Simulation summary

Crystal, Symmetry, Theory, Calculated least direct gap [eV], Density [g/cm³], Energy above competing phases [meV/atom]
LuBi3O6, "R-3, No. 148", hybrid DFT (HSE06), 3.68, 8.68, 66